DFT results

Task: estimate the r2SCAN meta-GGA result for YRhGe₂ in Pnma.
Answer: D_calc 7.76 g/cm³, cohesive energy 5.15 eV/atom and N(EF) 0.17 per eV per atom

Q: What does r2SCAN+rVV10 give for BiAuBr6 in C2/c?
A: The D_calc is 5.93 g/cm³ and the cohesive energy is 2.41 eV/atom.

Q: What does GGA-PBE give for Zr2AgCd in Fm-3m?
A: The D_calc is 7.90 g/cm³, the signed distance to the hull of all other phases (positive above) is 121 meV/atom, the cohesive energy is 3.92 eV/atom and the N(EF) is 1.60 per eV per atom.

Task: estimate the r2SCAN+rVV10 result for TlH2PO4 in P21.
Answer: D_calc 4.96 g/cm³, signed distance to the hull of all other phases (positive above) 6 meV/atom and cohesive energy 4.43 eV/atom
Experiment gives TlH2PO4 (monoclinic, P21/c) a density of 4.726 g/cm³.